DFT results

crystal & symmetry & system & method & out-of-plane strain normal to (0001) [%] \\
\hline
PtNiF$_2$ & R$\bar{3}$m & +2.4% equibiaxial strain in (0001) & r²SCAN+rVV10 & -1.485 \\
NaLaNiCuAs$_2$ & P$\bar{6}$m2 & -1.6% equibiaxial strain in (0001) & r2SCAN & 1.372 \\
Zn$_3$Al$_2$S$_5$Se & R3 & +3% equibiaxial strain in (0001) & HSE06 & -1.586 \\
Ni$_3$Co & P6$_3$/mmc & +2.4% equibiaxial strain in (0001) & PBEsol & -1.670 \\
CS$_{14}$ & R$\bar{3}$m & +3% equibiaxial strain in (0001) & HSE06+D3 & -1.631 \\
D019 Ti$_3$In & - & -1% equibiaxial strain in (0001) & r2SCAN & 0.578 \\
Zr$_3$Se$_2$Te$_4$ & P$\bar{3}$m1 & -2.25% equibiaxial strain in (0001) & r²SCAN+D3(BJ) & 1.195 \\
HfZrTaSe$_6$ & P3m1 & +1% equibiaxial strain in (0001) & r²SCAN+D3(BJ) & -0.447 \\
Zr12AlGaO2 & R-3 & +1.5% biaxial strain in the (0001) plane & r2SCAN & -1.019 \\
Ga$_4$B$_3$As$_7$ & R3m & -2% equibiaxial strain in (0001) & HSE06 & 0.731 \\
Ta$_2$MoSe$_4$Te$_2$ & P3m1 & +1.5% equibiaxial strain in (0001) & r²SCAN+rVV10 & -0.442 \\
ZnMn$_2$CrO$_6$ & R3 & +1.5% equibiaxial strain in (0001) & r2SCAN & -1.470 \\
Mg6Rh2Pt & P-3m1 & -1% biaxial strain in the (0001) plane & r2SCAN & 0.645 \\
Sc$_2$In$_3$AlN$_6$ & P3m1 & +1.2% equibiaxial strain in (0001) & HSE06 & -0.542 \\
Ca$_3$Ag$_2$Sn$_2$As$_4$ & P$\bar{3}$m1 & +0.5% equibiaxial strain in (0001) & r²SCAN+rVV10 & -0.345 \\
SnSi4C & P3m1 & -1% biaxial strain in the (0001) plane & r²SCAN+rVV10 & 0.398 \\